First-principles data

Within HISS, In6Pt4Ba(0 0 1) surface (I-42m, no. 121) (d_slab = 10.0 Å) (remark: doubtful) is found to have a DOS within ~0.2 eV of EF of 0.604 states/eV per atom. A sheet of Hf3SSe2Te3 (R3) (2 layers) was studied in LDA, where its DOS within ~0.2 eV of EF equals 0.229 states/eV per atom. PdPt2Ta (Pmmn, no. 59) was studied in HSE06, where its DOS within ~0.2 eV of EF equals 0.313 states/eV per atom. Within r2SCAN+SOC, PdRhSc2(1 1 0) surface (P4/mmm, no. 123) (d_slab = 11.3 Å) is found to have a DOS within ~0.2 eV of EF of 0.602 states/eV per atom. Within mBEEF, Y3AsS2(1 0 0) surface (Immm, no. 71) (d_slab = 7.9 Å) is found to have a DOS within ~0.2 eV of EF of 0.463 states/eV per atom. The (11-20) surface of Ti2InN (R-3m) (9.2 Å film) was studied in HSE06, where its DOS within ~0.2 eV of EF equals 0.387 states/eV per atom. The (110) surface of Ti4FeZn (P4/mmm) (4.2 Å film) was studied in PBEsol+SOC, where its DOS within ~0.2 eV of EF equals 1.173 states/eV per atom, its largest local spin magnetic moment μ_spin equals 0.531 μB and its magnitude of the largest atomic orbital magnetic moment equals 0.009 μB. SnPtMg2(0001) surface (P6_3/mmc, no. 194) (d_slab = 12.6 Å) was studied in r2SCAN (remark: doubtful), where its DOS within ~0.2 eV of EF equals 0.295 states/eV per atom. Within PBEsol, AlCoMnB2 (Amm2, no. 38) is found to have a DOS within ~0.2 eV of EF of 0.558 states/eV per atom, a VRH shear modulus G of 130.6 GPa, a polycrystalline Young's modulus (Hill) of 330.1 GPa, a Poisson's ratio from the Hill-averaged bulk and shear moduli of 0.264, a polycrystalline longitudinal sound velocity of 8.181 km/s and a vt (polycrystal) of 4.636 km/s. Within r2SCAN, AuInBi (R-3m) is found to have a DOS within ~0.2 eV of EF of 0.348 states/eV per atom. Within HSE06, InAu3Mg4(10-10) surface (R-3m, no. 166) (d_slab = 4.1 Å) is found to have a DOS within ~0.2 eV of EF of 0.385 states/eV per atom. Within rev-vdW-DF2, SnPd5(0 1 0) surface (Cmmm, no. 65) (d_slab = 11.4 Å) is found to have a DOS within ~0.2 eV of EF of 0.948 states/eV per atom.